DFT results

* ordered Zn0.5Hg0.5I2 in P-4m2, ε_biax = -1.2% in the (001) plane: PBE+D3(BJ) (remark: without LO-TO splitting) maximum zone-center phonon frequency (no LO-TO splitting) 201 cm^-1
* ordered ZrSi0.5Ge0.5 in Pmn2_1, ε_biax = -3% in the (001) plane: PBEsol mean atomic volume 17.0 Å^3/atom
* W12Pt2AgAl in P2/m: PBE density of states within about 0.4 eV of the Fermi energy 0.721 states/eV per atom
* ordered GeS0.5Se0.25Te0.25 in Pm, [100] axis strained by +2%, remaining dimensions unchanged: HSE06@PBE calculated band gap 1.17 eV
* cadmium chloride in R-3m, under +1.5% shear between [1-100] and [0001]: rev-vdW-DF2 (remark: without LO-TO splitting) maximum zone-center phonon frequency (no LO-TO splitting) 224 cm^-1
* ordered Ge0.25Si0.75 in P-4m2, ε_biax = +1.2% in the (100) plane: PBEsol c 5.542 Å, ρ_calc 3.103 g cm⁻³, average nearest-neighbor distance 2.377 Å, minimum first-shell distance around Ge 2.399 Å, largest Ge–ligand distance in the first coordination shell 2.412 Å, lattice strain perpendicular to the (100) planes -0.552 %
* TaNb2VO10 in P4mm: SevenNet-l3i5 (machine-learned potential) mean atomic volume 18.6 Å^3/atom
* Ca4P2O in I4/mmm, under +3.38% shear between [001] and [110]: HSE06@PBE calculated band gap 2.16 eV
* K2PtC2 in P-3m1, ε_biax = -2% in the (0001) plane: PBE me* 0.27 m0
* SnCdO2 in P21/m, on the lattice of SnZnO2: r²SCAN+rVV10 calculated Eg^dir 1.289 eV
* InGaPSb in Cm: r²SCAN+rVV10 mean first-shell distance at the P site 2.506 Å
* bismuth thiophosphate in I-4: PBEsol calculated Eg^dir 1.224 eV
* BaSi in Cmcm: PW91 density of states within about 0.2 eV of the Fermi energy 0.333 states/eV per atom, mean Fermi speed 3.269 10⁵ m/s
* hcp Cu in P63/mmc, +1% biaxial strain in the (0001) plane: PBE minimum optical phonon frequency ω_min at the Γ point (imaginary modes negative) 100.4 cm^-1
* ordered BiSbS1.5Te1.5 in Cm: PBE+D3(BJ) mean atomic volume 29.0 Å^3/atom
* Hf2ZrSnO8 in P1, uniaxial [001] strain of +0.8%: PBEsol total energy per atom referenced to zero strain 0.468 meV per atom, uniaxial stress (+ tensile, − compressive) 1.829 GPa
* ordered Sc0.8In0.2N in C2/m, uniaxial [010] strain of -1.5%: PBEsol unit cell dimension a 10.56 Å, lattice parameter b 3.146 Å, c 7.812 Å, ρ_calc 5.346 g cm⁻³, average nearest-neighbor distance 2.204 Å, minimum first-shell distance around In 2.294 Å
* zirconium dioxide in P4_2/nmc, ε_biax = +1% in the (110) plane: rigid-ion Morse (force field) (remark: doubtful) total energy per atom referenced to zero strain 5.018 meV per atom, ⟨σ∥⟩ (tension positive) 7.186 GPa
* iron(II) selenide, nanosheet, uniaxial Δa/a0 = -1%, with a the shortest lattice vector: LDA (remark: doubtful) density of states within about 0.2 eV of the Fermi energy 0.664 states/eV per atom, total energy per atom referenced to zero strain 0.500 meV per atom, uniaxial stress (tension positive) -0.543 N/m
* Ti2CuAl in P4/mmm, ε_biax = +1% in the (001) plane: PBE calculated band gap 0.00 eV
* Nb3WO8 in Immm: PET-OMat-S (machine-learned potential) mean atomic volume 12.4 Å^3/atom
* Ti2ZrVSi4 in Pmmm: revTPSS density of states within about 0.2 eV of the Fermi energy 0.565 states/eV per atom
* L10 NiFe in P4/mmm: LDA density of states within about 0.2 eV of the Fermi energy 0.705 states/eV per atom, spin polarisation near the Fermi level -30.77 %, largest atomic spin magnetic moment 2.524 μB [expt.: Fe0.5Ni0.5 (alloy, Fm-3m): ordered moment 2.6 μB (for Fe, neutron diffraction and magnetometry)]
* ordered MoS1.5Se0.5, nanosheet: PBEsol (remark: doubtful) ionization potential 5.59 eV